crystal	system	functional	remark	energy relative to the wurtzite phase [meV per formula unit]
cubic rocksalt (B1) Al$_{0.75}$Sc$_{0.25}$N with 16.7% gallium substitution on the cation sublattice	σ = 0, single SQS configuration, Al$_{28}$Sc$_{12}$Ga$_{8}$N$_{48}$	r2SCAN	the same calculation in r2SCAN+rVV10 missed its lab check	288.4
La-doped zinc-blende Al$_{0.83}$Sc$_{0.17}$N (8.33% of cations replaced)	σ = 0, single SQS configuration, Al$_{36}$Sc$_{8}$La$_{4}$N$_{48}$	LDA	not checked against measurements	67.8
cubic rocksalt (B1) Al$_{0.75}$Sc$_{0.25}$N with 4.17% gadolinium substitution on the cation sublattice	σ = 0, single SQS configuration, Al$_{34}$Sc$_{12}$Gd$_{2}$N$_{48}$	PBEsol	the same calculation in r2SCAN+rVV10 missed its lab check	129.8
Gd-doped zinc-blende GaN (8.33% of cations replaced)	σ = 0, single SQS configuration, Ga$_{44}$Gd$_{4}$N$_{48}$	r2SCAN	not checked against measurements	24.1
cubic rocksalt (B1) AlN with 50% scandium substitution on the cation sublattice	σ = 0, single SQS configuration, Al$_{24}$Sc$_{24}$N$_{48}$	LDA	the same calculation in r2SCAN+rVV10 missed its lab check	-72.3
rock salt GaN with Yb on 33.3% of the cation sites	stress-free, one quasi-random Ga32Yb16N48 cell	HSE06 on r2SCAN+rVV10 geometries	the same calculation in r2SCAN+rVV10 missed its lab check	457.3
Mg-doped zinc-blende ZnO (33.3% of cations replaced)	σ = 0, single SQS configuration, Zn$_{32}$Mg$_{16}$O$_{48}$	r2SCAN+rVV10	not checked against measurements	28.4
AlN with dual cation substitution by Ca (12.5%) and Si (12.5%) in the layered-hexagonal (h-BN-type) phase, layers held planar	σ = 0, single SQS configuration, Al$_{36}$Ca$_{6}$Si$_{6}$N$_{48}$	PBEsol	not checked against measurements	225.6
Nd-doped zinc-blende AlN (8.33% of cations replaced)	σ = 0, single SQS configuration, Al$_{44}$Nd$_{4}$N$_{48}$	r2SCAN	not checked against measurements	49.8
AlN with dual cation substitution by Zn (33.3%) and Ta (16.7%) in the layered-hexagonal (h-BN-type) phase, layers held planar	σ = 0, single SQS configuration, Al$_{24}$Zn$_{16}$Ta$_{8}$N$_{48}$	LDA	not checked against measurements	101.9
AlN with dual cation substitution by Zn (16.7%) and Ti (16.7%) in the layered-hexagonal (h-BN-type) phase, layers held planar	σ = 0, single SQS configuration, Al$_{32}$Zn$_{8}$Ti$_{8}$N$_{48}$	LDA	not checked against measurements	113.9
cubic rocksalt (B1) ZnO with 25% strontium substitution on the cation sublattice	σ = 0, single SQS configuration, Zn$_{36}$Sr$_{12}$O$_{48}$	r2SCAN	the same calculation in r2SCAN+rVV10 missed its lab check	161.9
zinc blende Al0.67Sc0.33N with Lu on 4.17% of the cation sites	stress-free, one quasi-random Al30Sc16Lu2N48 cell	HSE06 on r2SCAN+rVV10 geometries	not checked against measurements	124.5
cubic rocksalt (B1) GaN with zinc and niobium substituting 33.3% and 16.7% of the cations, respectively	σ = 0, single SQS configuration, Ga$_{24}$Zn$_{16}$Nb$_{8}$N$_{48}$	LDA	the same calculation in r2SCAN+rVV10 missed its lab check	466.5
rock salt AlN with Zn on 12.5% of the cation sites and Mo on 4.17% of the cation sites	stress-free, one quasi-random Al40Zn6Mo2N48 cell	HSE06 on r2SCAN+rVV10 geometries	the same calculation in r2SCAN+rVV10 missed its lab check	307.0
cubic rocksalt (B1) Al$_{0.67}$Sc$_{0.33}$N with 2.08% gadolinium substitution on the cation sublattice	σ = 0, single SQS configuration, Al$_{31}$Sc$_{16}$GdN$_{48}$	PBEsol	the same calculation in r2SCAN+rVV10 missed its lab check	49.8